EuMnCoP2 in I-4m2, No. 119 | GGA-PBEsol | crystal density: 7.514 g cm⁻³ | avg. NN distance rNN: 2.361 Å | unit-cell edge length a: 3.791 Å | length of lattice vector c: 10.08 Å | average nearest-neighbor distance at the 22-coordinate Eu site: 3.268 Å
Si4C3Ge in Pmm2, No. 25, +1% biaxial strain in the (001) plane | r²SCAN | unit-cell edge length a: 3.153 Å | b: 6.817 Å | length of lattice vector c: 4.641 Å | crystal density: 3.679 g cm⁻³ | avg. NN distance rNN: 1.967 Å | shortest Ge–neighbor distance in the first coordination shell: 2.308 Å
YSc2In3N6 in P3m1, No. 156 | GGA-PBEsol (remark: without LO-TO splitting) | highest phonon wavenumber at q = 0 (without LO–TO splitting): 601 1/cm
Ta2Al3Pb in Fmmm, No. 69 | OFR2 | DOS within ~0.2 eV of EF: 0.343 states/eV per atom
HfV3C4 in Pm-3m, No. 221 | DFT-LDA | DOS within ~0.2 eV of EF: 0.523 states/eV per atom
Ir3Zn in P-6m2, No. 187, on the lattice of Co3Zn | HSE12 | DOS within ~0.2 eV of EF: 0.538 states/eV per atom | ⟨vF⟩: 5.876 10⁵ m/s
In2CoNiSb2 in R3m, +0.5% biaxial strain in the (10-10) plane | PET-OMat-S (machine-learned potential) | lowest zone-centre optic mode frequency (negative when imaginary): 74.54 1/cm
lutetium oxysulphide in P-3m1, No. 164 | r²SCAN | volume per atom: 15.4 Å³ per atom
Ti2ZnAl3 in P63/mmc, No. 194 | DFT-LDA | DOS within ~0.4 eV of EF: 0.656 states/eV per atom
InAlGa2Sb3As in Pm, No. 6 | PET-OMat-S (machine-learned potential) | bulk modulus K: 44 GPa
SrCuH3 in Cmc21, No. 36, at 5 GPa | mBEEF | volume per atom: 11.5 Å³ per atom
Sr4PtAu in P4/mmm, No. 123 | DFT-LDA | heat of formation: -0.59 eV atom⁻¹
LiScNiSi in F-43m, No. 216 | WC | volume per atom: 13.0 Å³ per atom
Cd2Hg2ZnSe5 in Cm, -0.75% biaxial strain in the (001) plane | PET-OMAD-S (machine-learned potential) | volume per atom: 26.9 Å³ per atom
NbNiSi in P4/nmm, No. 129 | GGA-PBEsol | elastic modulus C33: 378.8 GPa | elastic modulus C44: 117.0 GPa | polarization-averaged intraband plasma energy: 4.109 eV | free-carrier plasma energy in the ab plane: 3.374 eV | bare c-axis plasma frequency ωp,c: 5.281 eV | ρ0λ averaged over transport directions: 10.24 10⁻¹⁶ Ω m²
Mg3HgO4 in P-6m2, No. 187 | GGA-PBEsol | bulk modulus K: 116 GPa
MgTi2Zr in P4mm | LAK (remark: doubtful) | ⟨vF⟩: 1.949 10⁵ m/s
KGeAs in R3m, No. 160 | r2SCAN50 | theoretical VBM–CBM gap: 3.00 eV
HfTi2Ag3 in P4/mmm | HSE | theoretical VBM–CBM gap: 0.00 eV
In2AlGaB2P6 in P1, No. 1 | r²SCAN | volume per atom: 18.6 Å³ per atom
AlBiSe in P21/m, No. 11 | r2SCAN+rVV10 | volume per atom: 29.9 Å³ per atom
SrN3I in P21/m | vdW-DF-cx (remark: doubtful) | hole conductivity effective mass (directional harmonic mean): 0.761 m_e
MgZnGeO4 in Imma, No. 74 | GGA-PBEsol | hole conductivity effective mass (directional harmonic mean): 0.865 m_e | modulus of rigidity (Hill average): 80.66 GPa | Hill Young's modulus EH: 207.8 GPa | isotropic Poisson ratio (VRH): 0.288 | polycrystalline longitudinal elastic wave velocity vl: 7.224 km s⁻¹
Ba3SrSn2Te6 in Cm, No. 8 | GGA-PBEsol | effective mass of electrons: 0.24 m_e